Computed values

r2SCAN+rVV10 gives 4H-ZnS (P63mc) (remark: doubtful: it includes the strain energy of another functional's geometry) an energy relative to the R3m (form 1) structure of -0.070 meV/atom.